Calculated properties

rev-vdW-DF2 gives MoO2I2 adsorbed on Mo(321) precovered with 10.8 O per nm² (1.11 nm² cell) (remark: the layer rearranges into a higher form than its reference, and a lower one may exist; it may split as it lands) a shortest Mo-Mo bond length at the adsorbate/surface interface of 2.51 Å, a nearest-neighbour I_ads–Mo_surf distance of 2.84 Å, a nearest-neighbour O_ads–Mo_surf distance of 2.00 Å, a d_max(Mo-I) within the adsorbate of 2.96 Å and a d_max(Mo-O) within the adsorbate of 2.25 Å.